Computed values

formula; case; functional; remark; result
clean, distorted cubic TaN(100) surface; "surface Ta atom (bonded to 5 N, and to Si of the adsorbate; 0.6 Å below the adsorbate-free surface's top heavy atom) beside intact adsorbed Si2Cl6, adsorbate coverage of 0.65 per nm²"; RPBE ΔSCF on r2SCAN+rVV10 geometries; "its lab check passed, but had no case like this; the thin slab distorts; the surface is metastable, as it has a lower form; partly dissociated, with a bond stretched by over 18%; the slab is probably too thin, so it may be 0.4 eV off"; EB(Ta 4f7/2) − EB(substrate Ta 4f7/2) -0.28 eV
pristine (010) facet of Pnma NiSi (smallest lattice constant b); Ta atom (bonded to 5 F, and to Ni of the surface) of intact adsorbed TaF5, adsorbate coverage of 0.89 per nm²; r2SCAN ΔSCF on r2SCAN+rVV10 geometries; "not checked against measurements; the thin slab distorts; the surface is metastable, as it has a lower form; partly dissociated, with a bond stretched by over 18%; at best metastable, as a reacted form is lower; less sure for a transition metal in a compound"; "EB(Ta 4f7/2) + Φ(adsorbate-free surface) − EB(Ta 4f7/2 of Ta bonded to 5 F in gas-phase TaF₅) -4.89 eV; Ta 4f7/2 binding-energy shift excluding final-state relaxation, with the pre-adsorption surface work function added (reference: Ta bonded to 5 F in gas-phase TaF₅) -0.65 eV; final-state (FS) term of the Ta 4f7/2 CLS (ref. Ta bound to 5 F in TaF₅ gas, adsorbate-free surface WF added) -4.24 eV"
amorphous Ta₂O₅ with 4.7 OH groups/nm²; "Ta atom (in C6H18N3Ta; bonded to 3 N, and to 2 O of the surface) of the adsorbed product of the step O-H* + O-Ta(NMe2)4* → (O)2Ta(NMe2)3* + HNMe2 (earlier: Ta(NMe2)5 binds at O-H and loses NMe2 as HNMe2), adsorbate coverage of 0.79 per nm²"; r2SCAN ΔSCF on r2SCAN+rVV10 geometries; "not checked against measurements; one small patch, and a learned potential made the glass; the surface is metastable, as it has a lower form; the product may have lower forms; less sure for a transition metal in a compound"; "Ta 4f7/2 core-level shift vs. Ta bonded to 5 N in gas-phase pentakis(dimethylamido)tantalum 0.91 eV; initial-state part of the Ta 4f7/2 shift (relative to Ta bonded to 5 N in gaseous Ta(NMe2)5) 1.59 eV; final-state (screening) part of the Ta 4f7/2 shift (relative to Ta bonded to 5 N in gaseous Ta(NMe2)5) -0.68 eV"
ZrO₂(1̄11) (monoclinic, clean surface); "Ta atom (in C12H29N3Ta; bonded to 3 N, and to O of the surface) of reacted Ta(NtBu)(NEt2)3 (split into C12H29N3Ta (on O and Zr) and C4H10N (on Zr)), adsorbate coverage of 0.56 per nm²"; r2SCAN ΔSCF on r2SCAN+rVV10 geometries; "not checked against measurements; other products may be lower; less sure for a transition metal in a compound"; "core-level Ta 4f7/2 binding-energy shift (relative to Ta bonded to 4 N in gaseous Ta(NtBu)(NEt2)3) 1.17 eV; initial-state part of the Ta 4f7/2 shift (relative to Ta bonded to 4 N in gaseous Ta(NtBu)(NEt2)3) 2.06 eV; final-state (screening) part of the Ta 4f7/2 shift (relative to Ta bonded to 4 N in gaseous Ta(NtBu)(NEt2)3) -0.89 eV"